{"formula": "6H-SiC", "sg": "P63mc", "case": "N substituting for C (site 3 of 3), 1 in 24", "xc": "PBEsol", "remark": "doubtful", "net μ_spin per cell [Bohr magnetons]": 0.302, "max. atomic spin moment ms [Bohr magnetons]": 0.017}
{"formula": "trigonal HfSnS3Se", "sg": "P3m1", "case": "Br_{S} center (site 2 of 3), 1 in 12", "xc": "PBEsol", "remark": "doubtful", "net μ_spin per cell [Bohr magnetons]": 0.343, "max. atomic spin moment ms [Bohr magnetons]": 0.056}
{"formula": "WMoS2Te2", "sg": "Pmn21", "case": "neutral S vacancy (site 2 of 2), 24-atom cell", "xc": "PBE+D3(BJ)", "remark": "doubtful: the moment doesn't fit the electron count, so bands are partly filled on this k-mesh", "net μ_spin per cell [Bohr magnetons]": 0.855, "max. atomic spin moment ms [Bohr magnetons]": 0.187}
{"formula": "trigonal W2SSe3", "sg": "P3m1", "case": "V_{W}× center (next to 6 Se), 24-atom cell", "xc": "optB88-vdW", "remark": "doubtful: the moment doesn't fit the electron count, so bands are partly filled on this k-mesh", "net μ_spin per cell [Bohr magnetons]": 0.559, "max. atomic spin moment ms [Bohr magnetons]": 0.065}
{"formula": "monoclinic Na2CoGaO4", "sg": "C2/m", "case": "N_{O} center (next to 2 Co and 1 Ga), 1 in 16", "xc": "r²SCAN", "net μ_spin per cell [Bohr magnetons]": 2.942, "max. atomic spin moment ms [Bohr magnetons]": 1.676}
{"formula": "hexagonal Ge3Si3N8", "sg": "P-6", "case": "V_{Si}× center, 28-atom cell", "xc": "RPBE", "remark": "doubtful", "net μ_spin per cell [Bohr magnetons]": 4}
{"formula": "trigonal Hf2Si3C5", "sg": "P3m1", "case": "V_{Si}× center (site 3 of 3), 30-atom cell", "xc": "PBEsol", "net μ_spin per cell [Bohr magnetons]": 1.997, "max. atomic spin moment ms [Bohr magnetons]": 0.234}
{"formula": "L12 Pt3Ni", "sg": "Pm-3m", "case": "neutral Ni vacancy, 32-atom cell", "xc": "PBE", "remark": "doubtful", "net μ_spin per cell [Bohr magnetons]": 1.117}
{"formula": "monoclinic Na3Cr3GeO8", "sg": "P2/m", "case": "H_{i}× center, 30-atom cell", "xc": "PBEsol", "net μ_spin per cell [Bohr magnetons]": 5, "max. atomic spin moment ms [Bohr magnetons]": 2.608}
{"formula": "rhombohedral PbHgS2", "sg": "R3m", "case": "Cu_{Hg} center, 1 in 7", "xc": "rev-vdW-DF2", "net μ_spin per cell [Bohr magnetons]": 1.001, "max. atomic spin moment ms [Bohr magnetons]": 0.230}
{"formula": "sillimanite (Al2SiO5)", "sg": "Pnma", "case": "neutral Al vacancy (4-fold site), 32-atom cell", "xc": "PBEsol", "net μ_spin per cell [Bohr magnetons]": 2.999, "max. atomic spin moment ms [Bohr magnetons]": 0.639}
{"formula": "tetragonal BaTiO3", "sg": "P4mm", "case": "neutral O vacancy (next to 2 Ti), 30-atom cell", "xc": "PBE", "remark": "doubtful: the moment doesn't fit the electron count, so bands are partly filled on this k-mesh", "net μ_spin per cell [Bohr magnetons]": 1.454, "max. atomic spin moment ms [Bohr magnetons]": 0.273}